Cd₃Be₂Se₄Te (space group R3m) was studied in HISS+SOC, where its calculated band-gap energy equals 0.9 eV.

Ir₈Co (space group I4/mmm) was studied in HSE06, where its E_form equals 0.1 eV per atom.

Sr2Os4GeP3 (space group Amm2) (on the lattice of Sr2Fe4GeP3) was studied in GGA-PBEsol, where its density of states N(E) averaged over approximately EF ± 0.2 eV equals 0.469 states/eV per atom.

NbMo₄Co (space group F4̄3m) was studied in GAM (remark: not the ground state), where its density of states N(E) averaged over approximately EF ± 0.2 eV equals 1.353 states/eV per atom, its degree of spin polarisation around EF equals -47.77 % and its largest local magnetic moment (spin contribution) equals 2.199 μB.

Within GGA-PBEsol, SrCu₃InSe₄ (space group Ama2) (in the SrCu₃InS₄ lattice) is found to have an electron effective mass of 0.15 m₀.

MgVO₃ (space group Cmcm) was studied in r²SCAN, where its largest local magnetic moment (spin contribution) equals 1.025 μB.

C₁₀H₂F₄O₂S (space group P1̄) was studied in r²SCAN+D3(BJ), where its largest S–ligand distance in the first coordination shell equals 1.716 Å.

Na₂NiCrF₇ (space group Imma) ((001)-plane biaxial strain: -0.5%) was studied in r²SCAN, where its magnetic moment equals 0.5 μ_B/atom.

V₄Mo₃Ru₂ (space group P3̄m1) (8 GPa) was studied in PET-OMAD-S (machine-learned potential), where its cell volume per atom equals 13 Å³/atom.

alpha-PbO2-type GeO₂ (space group Pbcn) (-3% biaxial (010) strain at constant perpendicular cell length) was studied in HSE06+BSE, where its n(589 nm) with excitonic effects equals 1.937. In experiments on unstrained GeO2 (amorphous), the refractive index is 1.6 (glass).

Cu2SnSiF12 (space group P-1) was studied in r²SCAN, where its cell volume per atom equals 12 Å³/atom.

Within rSCAN, KMg₂F₅ (space group Immm) (in the KCd₂F₅ lattice) is found to have a calculated band-gap energy of 6.0 eV.